Calculated properties

r2SCAN+rVV10 gives a surface O atom (bonded to H and Hf, and to Sn of the adsorbate; 0.1 Å above the adsorbate-free surface's top heavy atom) beside intact adsorbed Sn(NMe2)4 on (1̄11)-oriented monoclinic HfO₂ after surface hydroxylation (2.3 × 10¹⁴ terminal and 2.3 × 10¹⁴ bridging OH groups/cm²) (coverage 0.76 per nm²) (remark: at best metastable, as a reacted form is lower) a bond length O-H of 0.96 Å, a bond length O-Hf of 2.11 Å and a bond length O-Sn (to the adsorbate) of 2.36 Å.
r2SCAN+rVV10 predicts that an O atom (in C7H12NOZr; bonded to H and Zr) of the adsorbed product of the step O-Zr(C5H5)(NMe2)2* + H2O → O-Zr(C5H5)(NMe2)(OH)* + HNMe2 (earlier: ZrCp(NMe2)3 binds at O-H and loses NMe2 as HNMe2) on amorphous InGaZnO4 with 6.9 OH per nm² (coverage 0.86 per nm²) (remark: one small patch, and a learned potential made the glass; the surface is metastable, as it has a lower form; the product may have lower forms) has a bond length O-H of 0.96 Å, a bond length O-Zr of 1.98 Å and a height above the adsorbate-free surface's top heavy atom of 2.2 Å.
r2SCAN+rVV10 gives a surface O atom (bonded to H and Si, and to Ga of the adsorbate; donating an H bond to O; 0.1 Å below the adsorbate-free surface's top heavy atom) beside the adsorbed product of the step O-GaEt2* + NH3 → O-GaEt(NH2)* + C2H6 (earlier: GaEt3 binds at O-H and loses Et as C2H6) on α-cristobalite SiO2(101) with 4.9 single silanols per nm² (coverage 0.61 per nm²) (remark: the product may have lower forms) a bond length O-H of 0.98 Å, a bond length O-Si of 1.67 Å, a bond length O-Ga (to the adsorbate) of 2.14 Å and a hydrogen-bond length from H to its acceptor (donated to O) of 2.03 Å.
r2SCAN+rVV10 gives a surface O atom (bonded to H and 2 Ti; level with the adsorbate-free surface's top heavy atom) beside reacted acetic acid (split into C2H3O2 (on Ti) and H (on O)) on clean rutile TiO₂(110) (coverage 0.87 per nm²) (remark: other products may be lower) a bond length O-H of 0.96 Å, a shortest bond length O-Ti of 2.02 Å and a longest bond length O-Ti of 2.03 Å.
r2SCAN+rVV10 gives a surface O atom (bonded to H and 2 La; accepting an H bond from N; 0.1 Å above the adsorbate-free surface's top heavy atom) beside intact adsorbed aniline on hydroxylated hexagonal La₂O₃(0001) (10.0 OH/nm²) (coverage 0.83 per nm²) (remark: one of several forms of this termination; the surface is metastable, as it has a lower form; a bond of the surface opens) a bond length O-H of 0.96 Å, a shortest bond length O-La of 2.53 Å, a longest bond length O-La of 2.57 Å and a hydrogen-bond length from H to its acceptor (accepted from N) of 1.85 Å.
r2SCAN+rVV10 gives a surface O atom (bonded to H and 2 Al, and to Ga of the adsorbate; donating 2 H bonds to O; 0.2 Å above the adsorbate-free surface's top heavy atom; one of 2 alike) beside reacted Ga2Cl6 (split into 2 × Cl3Ga (on O)) on (0001)-oriented α-Al₂O₃ with its surface hydroxylated to 15.3 bridging OH per nm² (coverage 0.73 per nm²) (remark: other products may be lower) a bond length O-H of 0.99 Å, a shortest bond length O-Al of 1.93 Å, a longest bond length O-Al of 2.23 Å, a bond length O-Ga (to the adsorbate) of 1.94 Å and a shortest hydrogen-bond length from H to its acceptor (donated to O) of 1.93 Å.